r2SCAN gives Dy4Pd3AgBi4 (space group P-43m) a volumetric mass density of 10.51 g/cm³, a decomposition energy (negative if stable) of 83 meV/atom and a density of states at the Fermi energy of 0.29 per eV per atom.

r2SCAN predicts that AgCr(SO4)2 (space group C2/m) has a volumetric mass density of 3.91 g/cm³, a decomposition energy (negative if stable) of -2 meV/atom and an atomization energy per atom of 4.43 eV atom⁻¹.

HSE06 predicts that orthorhombic Ba2SiO4 has a theoretical minimum vertical gap between the valence and conduction bands of 6.42 eV.

r2SCAN predicts that AgSc2Si2 (space group P4/mbm) has a volumetric mass density of 4.74 g/cm³, a decomposition energy (negative if stable) of 34 meV/atom, an atomization energy per atom of 4.71 eV atom⁻¹ and a density of states at the Fermi energy of 0.51 per eV per atom.

r2SCAN predicts that Ag16Ge7RuO24 (space group P1) has a net magnetic moment μ of 0.0 μB per atom.

r2SCAN+rVV10 gives Nb3MnSe6 (space group P6322) a maximum atomic magnetic moment μ_max of 4.17 μ_B, a μ_0M of 0.24 T, a Fermi-level spin polarization magnitude of 49 % and a ferromagnetic stabilization energy relative to the lowest competing magnetic order of 4 meV per magnetic atom.

r2SCAN+rVV10 predicts that SrCsBr3 (space group Pnma) has a shear modulus μ of 7 GPa and a Young's modulus of 19 GPa.

r2SCANh predicts that Zn8Mg23CaS32 (space group P-42m) has an atomic volume of 22 A^3/atom.

r2SCAN gives Sc5SeS5 (space group C2/m) an equilibrium crystal shape (ECS) elongation of 1.02, an equilibrium crystal shape (ECS) flatness of 1.16, a percentage area of the main crystallographic form in the equilibrium habit of 37 %, a weighted surface energy of the Wulff shape of 0.582 J/m2, a ΔE_f (5 nm particle) of -2.019 eV atom⁻¹ and a Wulff crystal sphericity of 0.81.

HSE06 gives Al2Cu2Te3Se (space group C2) a ΔE_f of -0.6 eV atom⁻¹.

the study of a defect in HSE06 (with r2SCAN+rVV10's lattice and size correction) predicts that Sb vacancy in Ba3PdSb2 (space group Pnma) has an energy distance from the Sb vacancy's deepest charge transition level to the closer band edge with the HSE06 hybrid functional of 0.29 eV.

r2SCANh gives Sn4LuSr23O32 (space group Cmmm) a volumetric mass density of 5.13 g/cm³ and a decomposition energy (negative if stable) of 63 meV/atom.

r2SCAN+rVV10 gives Ba3ZnO4 (space group R-3c) a volumetric mass density of 6.11 g/cm³, a decomposition energy (negative if stable) of 29 meV/atom and an atomization energy per atom of 5.02 eV atom⁻¹.

LDA predicts that the (021) surface of Zr5N6 (space group C2/m) has a WF of 3.2 eV.

HSE06 gives SnIn4S4 (space group Pa-3) a net magnetic moment μ of 0.0 μB per atom.

r2SCAN+rVV10 predicts that In2TeSe4 (space group C2/m) has an atomic volume of 29 A^3/atom.

r2SCAN predicts that monoclinic NbAlO4 (space group C2/m) has a self-trapping energy of the electron polaron of 0.43 eV and an electron polaron level depth (E_CBM − ε_pol) of 1.29 eV.

r2SCAN+rVV10 gives orthorhombic ZrCaO3 (space group Pnma) a volumetric mass density of 4.65 g/cm³, a decomposition energy (negative if stable) of -20 meV/atom and an atomization energy per atom of 6.99 eV atom⁻¹. As measured, it has a density of 4.621 g/cm³ (perovskite type, X-ray cell volume).

r2SCAN predicts that Hf2ScN3 (space group P-3m1) has an equilibrium crystal shape (ECS) elongation of 1, an equilibrium crystal shape (ECS) flatness of 1.006, a percentage area of the main crystallographic form in the equilibrium habit of 98 %, a weighted surface energy of the Wulff shape of 1.65 J/m2, a ΔE_f (5 nm particle) of -1.859 eV atom⁻¹ and a Wulff crystal sphericity of 0.81.

r2SCAN+rVV10 gives In2Ag2SeS3 (space group C2) an atomic volume of 25 A^3/atom.

r2SCAN gives orthorhombic perovskite ZrCaS3 a ΔE_f of -2.0 eV atom⁻¹.

r2SCAN+rVV10 predicts that HgCs2SiTe4 (space group I-42m) has a ΔE_f of -0.7 eV atom⁻¹.

r2SCAN+U gives Mo11W12TiO48 (space group Cmmm) (remark: the magnetic order is undecided) a maximum atomic magnetic moment μ_max of 1.75 μ_B, a μ_0M of 0.61 T and a ferromagnetic stabilization energy relative to the lowest competing magnetic order of -1 meV per magnetic atom.

r2SCAN+U+rVV10 predicts that FeO (space group C2/c) has a shear modulus μ of 63 GPa and a Young's modulus of 169 GPa. In the lab, FeO (cubic, Fm-3m) shows a shear modulus of 46.8 GPa (single crystal, isotropic average from single-crystal constants, nonstoichiometric wüstite, zero-pressure value of linear fit, GHz ultrasonic interferometry).

r2SCAN gives stannite HgCu2GeTe4 a volumetric mass density of 6.59 g/cm³, a decomposition energy (negative if stable) of 1 meV/atom and an atomization energy per atom of 2.80 eV atom⁻¹. When it is measured, the density is 6.743 g/cm³ (tetragonal, calculated from X-ray cell).

G₀W₀@r2SCAN gives TiTm2O5 (space group Pnma) (start: r²SCAN) (remark: 4f levels left out) a lowest direct r2SCAN+G0W0 bandgap of 5.97 eV and a ΔE_g (direct minus fundamental, G0W0 from r²SCAN) of 0.13 eV.

the study of a defect (r2SCAN, against HSE06's band edges) predicts that interstitial N in Mg9Si5 (space group P63/m) has a mid-gap defect formation energy in the most favourable chemical-potential limit of 1.82 eV and a midgap interstitial formation energy E_form relative to the elemental phase of -0.76 eV.

r2SCAN gives Nb16S (space group P4/mmm) (no spin) a ΔE_f of 0.0 eV atom⁻¹.

r2SCAN predicts that Al2GeS (space group I-42d) (face: (0 0 1)) has a weighted surface energy of the Wulff shape of 0.82 J/m2, a percentage area of the main crystallographic form in the equilibrium habit of 49 %, an equilibrium crystal shape (ECS) flatness of 1, an equilibrium crystal shape (ECS) elongation of 1.12, a Wulff crystal sphericity of 0.94 and a ΔE_f (5 nm particle) of -0.363 eV atom⁻¹.

HSE06 with spin-orbit coupling where it matters, over all directions predicts that Sr3(BO3)2 (space group R-3c) has a CBM effective mass of 0.47 m_0.

r2SCAN+rVV10 gives Cd3Hg5 (space group C2/m) a theoretical E_gap of 0.0 eV.

r2SCAN predicts that TaHfC (space group Pnma) has a ΔE_f of -0.7 eV atom⁻¹.